Computed values

- La3Pd2 [R-3]: PBEsol V/N 26.7 Å3/atom
- Al3 As6 Ga1 In2 [C2/m]: LDA cell parameter a 14.38 Å, b lattice parameter 3.714 Å, c-axis length 9.098 Å, volumetric mass density 5.918 g cm⁻³, average nearest-neighbour interatomic distance 2.618 Å, ∠(a, c) of the conventional cell 106.6 °
- tetragonal calcium tungsten oxide(001) surface, film 8.6 angstroms in thickness: PBE average nearest-neighbour interatomic distance 1.904 Å, slab thickness between the outermost nuclei 7.668 Å, min. internuclear distance 1.782 Å
- Pd1 Pt1 Si1 [I-4m2]: r²SCAN V/N 15.4 Å3/atom
- CoPt2Ni [Cmmm]: EAM (force field) VRH shear modulus G 60.98 GPa, E<sub>Hill</sub> 167.7 GPa, Hill-averaged Poisson ratio 0.375
- Fe1 Ni1 Sn1 Zn1(110) surface [P4mm], film 6.4 angstroms in thickness: WC density of states within about 0.2 eV of the Fermi energy 0.732 states/eV per atom, spin polarization near the Fermi level -18.54 %, largest on-site spin moment 2.677 Bohr magnetons
- PbSnCl4, sheet: HSE06@PBE theoretical band gap 3.34 eV
- rocksalt caesium fluoride(110) surface [Fm-3m], film 4.3 angstroms in thickness: PBE+D3 specific surface energy 0.37 J/m²
- Mo1 N2 Ta1 [P-3m1]: PBE density of states within about 0.2 eV of the Fermi energy 0.402 states/eV per atom, mean magnitude of the group velocity on the Fermi surface 6.009 10⁵ m/s
- tetragonal tungsten silicide(001) surface [I4/mmm], film 15.7 angstroms in thickness: PBE workfunction 4.50 eV [experiment: WSi2 (I4/mmm): work function = 4.62 eV]
- Al1 As1 Ga2 P2(11-20) surface [P3m1], film 3.9 angstroms in thickness: r²SCAN (remark: doubtful: it includes the strain energy of another functional's geometry) specific surface energy 0.69 J/m²
- Nb2 O8 Sc1 Y1 [P2]: SevenNet-0 (machine-learned potential) V/N 12.7 Å3/atom
- zincblende aluminium phosphide [F-43m], neutral phosphorus-site vacancy (V<sub>P</sub>), 54-atom supercell: r²SCAN net spin magnetization integrated over the cell 1 Bohr magnetons, largest on-site spin moment 0.054 Bohr magnetons
- Hf1 Pt1 S4 [P2/m], atomically thin sheet, N = 2 layers: rev-vdW-DF2 (remark: doubtful: the cells may differ in a second way, such as a distortion that only some of them made, so their differences needn't come from the stated change) conduction band minimum below the vacuum level 5.36 eV
- corundum-type vanadium trioxide(0001) surface [R-3c], film 7.2 angstroms in thickness: AM05 workfunction 2.79 eV [experiment: V2O3 (R-3c): work function = 4.9 eV (photoemission spectroscopy)]
- L10 PdNi(110) surface, film 5.6 angstroms in thickness: PBEsol specific surface energy 2.10 J/m²